1. Ni2GaGe2 (Pmmn), (100) surface, film 8.0 angstroms in thickness: SG4 electron work function 4.5 eV
2. RuNi4Si10 (C2/m), nickel-site palladium (Pd_Ni) (site 2 of 2), 1 out of 12: r²SCAN N(E) within ~0.4 eV of EF 0.236 states/eV per atom
3. AgAuCu4I4Br4 (Imm2): optB86b-vdW N(E) within ~0.4 eV of EF 0.798 states/eV per atom
4. Sr2CrNbO6 (C2/m), oxygen-site sulfur (S_O) (5-fold site), 1 out of 18: r²SCAN+rVV10 (remark: not the ground state) net spin magnetic moment per cell 9 μ_B, highest spin moment of any atom 2.509 μ_B
5. SrTa2O6, (010)-oriented film, around 8 Å in thickness, indices relative to the ordered structure's axes: DFT-LDA ionization potential (IP) 6.8 eV
6. Zn4Se3Te (Amm2): DD-RSH-CAM calculated largest eigenvalue gap in the neighborhood of the Fermi level 2.212 eV, calculated E_LUMO − E_HOMO 2.212 eV
7. K2HSBr (P21/m), (010) surface, film 14.4 angstroms in thickness: PBEsol+D3(BJ) ionization potential (IP) 4.9 eV
8. ZrTiSn2Se8 (P3m1): r²SCAN+D3(BJ) calculated largest eigenvalue gap in the neighborhood of the Fermi level 0.338 eV, calculated E_LUMO − E_HOMO 0.338 eV
9. Fe6IrGa (R-3m): r²SCAN N(E) within ~0.4 eV of EF 0.507 states/eV per atom, spin polarisation near the Fermi level -26.05 %, highest spin moment of any atom 2.874 μ_B
10. Sc6ReO12 (R-3): vdW-DF-cx highest spin moment of any atom 0.657 μ_B
11. Ca3Pt7Cu2 (C2/m), neutral Cu-on-Ca antisite (16-fold site), 36-atom cell, from the pure elements: optB88-vdW (remark: doubtful: it includes the strain energy of another functional's geometry) ΔEf 3.2 eV
12. Mg3MoN4 (C2/m), (110) surface, film 11.2 angstroms in thickness: HISS calculated lowest direct band-gap energy E_dir 3.154 eV
13. TiZn (P4/mmm): MS-B86bl N(E) within ~0.2 eV of EF 1.003 states/eV per atom, average Fermi velocity 3.133 10⁵ m/s
14. LaIr2GaGe (P4/nmm), (100) surface, 10.5 Å film: r²SCAN+D3(BJ) (remark: doubtful: it includes the strain energy of another functional's geometry) surface formation energy 1.7 J m-2
15. Ta2WMoP4 (P-6m2), neutral interstitial hydrogen (H_i), pure-element reservoirs, 32-atom supercell: r²SCAN+D3(BJ) (remark: doubtful: it includes the strain energy of another functional's geometry) ΔEf 0.1 eV
16. MgTiZn6 (P4/mmm), Ca substituting for Mg, 1 in 4: r²SCAN+SOC N(E) within ~0.4 eV of EF 0.560 states/eV per atom
17. Cs2Te3 (Cmc21), (110) surface, film 6.9 angstroms in thickness: GGA-PBEsol calculated lowest direct band-gap energy E_dir 1.103 eV
18. YZr5N6 (C2/m), (010) surface, film 14.6 angstroms in thickness: r²SCAN+SOC N(E) within ~0.2 eV of EF 0.319 states/eV per atom
19. KBr3 (R-3m): PBEsol+D3(BJ) calculated lowest direct band-gap energy E_dir 2.221 eV
20. BaZrSiO5 (C2/c), neutral interstitial hydrogen (H_i), 32-atom supercell: PBEsol+SOC net spin magnetic moment per cell 1 μ_B, max. abs. orbital moment on a single atom 0.000 μ_B
21. Ca2Pd3AuAl4 (P-4m2), Na substituting for Ca, 1 in 8: HSE N(E) within ~0.4 eV of EF 0.379 states/eV per atom
22. AgIn5S4Se4 (P-42m), Zr substituting for In (next to 2 S and 2 Se), 1 in 10: GGA-PBEsol energy of substitution -1.1 eV
23. K2Ca2PAs (P4mm), arsenic-site silicon (Si_As), 1 out of 4: PET-OMat-S+D3(BJ) (machine-learned potential) energy of substitution 2.7 eV
24. HfSe3 (P21/m), selenium-site ruthenium (Ru_Se) (site 3 of 3), 1 out of 24: r²SCAN+rVV10 cell parameter a 5.243 Å, lattice parameter b 3.721 Å, unit-cell parameter c 9.513 Å, average of the 4 shortest interatomic distances from the doping site 2.480 Å, change in average atomic volume -2.588 %